Formula, Symmetry, System, Theory, Remark, Result
Li3MgCd2P3, "I-4m2, #119", -, r2SCAN, -, formation energy -0.7 eV per atom
ZrOs2B, "Pm-3m, #221", -, r2SCAN, -, volume 14 Å³ per atom
LiBH4, P63, -, HSE06, -, computed least direct gap 8.39 eV
CaCrSb, "P4/nmm, #129", -, r2SCAN, -, volume 25 Å³ per atom
Ta6MnNi2, I4/mcm, no spin, r2SCAN, -, bulk modulus 224 GPa
BaIn2Te4, I-42d, -, r2SCAN, -, net magnetic moment 0.0 μB per atom
Mn2FeCl6, "Pnnm, #58", -, r²SCAN+U+rVV10, -, density 3.24 g/cm³; energy above competing phases 11 meV/atom
CdNi(CN)2, "Cm, #8", -, r²SCAN+rVV10, the magnetic order is undecided, net magnetic moment 0.1 μB per atom